Calculated properties

Q: What does r2SCAN+rVV10 give for Cs2U3S8 (C2/m)?
A: The me* along b is 0.38 m_0.

Q: What does r²SCAN give for PuTm6O12 (R-3)?
A: The electron mass m* in the basal (ab) plane is 30 m_0 and the electron effective mass along the c axis is 34 m_0.

Q: What does r2SCAN+rVV10 give for GeOF2 (C2/m)?
A: The me* along b is 0.34 m_0, the electron effective mass at 10° from the c axis is 0.67 m_0 and the electron eff. mass (10° off the (100) normal) is 0.74 m_0.

Q: What does r2SCAN+U give for CrBa2F6 (Cmce)?
A: The me* along b is 6.6 m_0, the electron effective mass along the c axis is 7.4 m_0 and the conduction-band effective mass along a is 12 m_0.

Task: estimate the r2SCAN+rVV10 result for K2PmInCl6 (R3).
Answer: electron mass m* in the basal (ab) plane 3.3 m_0 and electron effective mass along the c axis 2.8 m_0

Q: What does r2SCAN+rVV10 give for Sc5RbSe8 (C2/m)?
A: The me* along b is 0.67 m_0, the electron effective mass me* at 3° from a is 1.1 m_0 and the effective electron mass at 3° to the ab-plane normal is 2.6 m_0.

Task: estimate the r²SCAN result for ordered Cs0.25Li0.75Cl (Cmcm).
Answer: conduction-band effective mass along a 0.48 m_0, electron effective mass along the c axis 0.51 m_0 and me* along b 0.63 m_0

Q: What does r2SCAN+U give for Ni7Sr9O21 (P1)?
A: The electron m* at 17° relative to [01−1] is 7.0 m_0, the effective electron mass at 22° to the b* axis is 14 m_0 and the electron effective mass me* at 18° from a is 20 m_0.

Q: What does r2SCAN+rVV10 give for ordered Cs0.2K0.8I (Immm)?
A: The conduction-band effective mass along a is 0.35 m_0, the me* along b is 0.35 m_0 and the electron effective mass along the c axis is 0.36 m_0.

Q: What does r²SCAN give for EuVO8Se2 (P-1)?
A: The conduction-band effective mass along a is 20 m_0.

Task: estimate the r2SCAN+rVV10 result for TiK2GeS5 (Cmc21).
Answer: conduction-band effective mass along a 0.74 m_0, electron effective mass along the c axis 13 m_0 and me* along b 43 m_0

Task: estimate the r2SCAN+U result for VUCr2O8 (Cmmm).
Answer: conduction-band effective mass along a 1.1 m_0, me* along b 1.6 m_0 and electron effective mass along the c axis 4.7 m_0

Q: What does r2SCAN+rVV10 give for C8H5CrNO3 (P21/c)?
A: The electron effective mass along the c axis is 4.5 m_0, the effective mass of electrons normal to the (100) plane is 14 m_0 and the me* along b is 18 m_0.

Task: estimate the r2SCAN+U result for MnLiNa2Cl6 (P1).
Answer: electron m* at 3° relative to [10−1] 4.6 m_0 and electron m* at 12° relative to [111] 20 m_0

Task: estimate the r2SCAN+U result for KNi(SO4)F (Pna21).
Answer: conduction-band effective mass along a 0.97 m_0

Task: estimate the r2SCAN+rVV10 result for Bi2HgFr4 (R-3m).
Answer: electron mass m* in the basal (ab) plane 0.21 m_0 and electron effective mass along the c axis 0.22 m_0

Q: What does r²SCAN give for PmCN2Cl (P21/m)?
A: The electron effective mass me* at 10° from a is 0.78 m_0, the effective electron mass at 10° to the ab-plane normal is 2.2 m_0 and the me* along b is 2.9 m_0.

Q: What does r²SCAN give for OsYH5 (Cmcm)?
A: The electron effective mass along the c axis is 0.31 m_0, the me* along b is 1.3 m_0 and the conduction-band effective mass along a is 3.4 m_0.

Q: What does r2SCAN+rVV10 give for RbBa2US5 (Immm)?
A: The conduction-band effective mass along a is 3.4 m_0, the electron effective mass along the c axis is 4.6 m_0 and the me* along b is 7.0 m_0.

Task: estimate the r2SCAN+U+rVV10 result for CoLiRbCl4 (P21/m).
Answer: me* along b 34 m_0

Q: What does r²SCAN give for Ca2AgO6As (Cmc21)?
A: The electron effective mass along the c axis is 0.81 m_0 and the conduction-band effective mass along a is 8.2 m_0.

Q: What does r²SCAN give for IrZnBaO5 (C2/c)?
A: The electron effective mass along the c axis is 0.68 m_0, the effective mass of electrons normal to the (100) plane is 4.9 m_0 and the me* along b is 7.6 m_0.

Task: estimate the r2SCAN+rVV10 result for InHoPbBr6 (P-31c).
Answer: electron mass m* in the basal (ab) plane 1.1 m_0 and electron effective mass along the c axis 1.5 m_0

Q: What does r2SCAN+rVV10 give for AuCs4I3 (Cmmm)?
A: The electron effective mass along the c axis is 0.61 m_0, the conduction-band effective mass along a is 1.3 m_0 and the me* along b is 2.7 m_0.

Task: estimate the r2SCAN+rVV10 result for TbPmK2Se4 (P2/m).
Answer: me* along b 0.48 m_0, electron effective mass me* at 3° from a 0.50 m_0 and effective electron mass at 3° to the ab-plane normal 0.76 m_0

Q: What does r2SCAN+rVV10 give for SrGeSe3 (P21/c)?
A: The effective mass of electrons normal to the (100) plane is 0.054 m_0, the me* along b is 0.67 m_0 and the electron effective mass along the c axis is 0.85 m_0.

Q: What does r2SCAN+rVV10 give for C13H13N3O (Pc)?
A: The effective electron mass at 18° to the ab-plane normal is 5.0 m_0 and the electron effective mass me* at 18° from a is 8.8 m_0.

Q: What does r²SCAN give for Cr3CoMg2S8 (R-3m)?
A: The electron mass m* in the basal (ab) plane is 0.82 m_0 and the electron effective mass along the c axis is 0.58 m_0.

Task: estimate the r2SCAN+rVV10 result for Mg(N3)2·6H2O (Fmmm).
Answer: me* along b 1.2 m_0, conduction-band effective mass along a 2.8 m_0 and electron effective mass along the c axis 3.7 m_0

Task: estimate the r²SCAN result for Ca2TeO5 (C2/c).
Answer: electron eff. mass (2° off the (100) normal) 0.47 m_0, me* along b 0.53 m_0 and electron effective mass at 2° from the c axis 0.55 m_0

Q: What does r2SCAN+rVV10 give for ScNa2KCl6 (R3)?
A: The electron mass m* in the basal (ab) plane is 48 m_0 and the electron effective mass along the c axis is 20 m_0.

Task: estimate the r²SCAN result for strontium hydroxide bromide (C2/m).
Answer: me* along b 0.37 m_0, electron eff. mass (36° off the (100) normal) 0.39 m_0 and electron effective mass at 36° from the c axis 0.40 m_0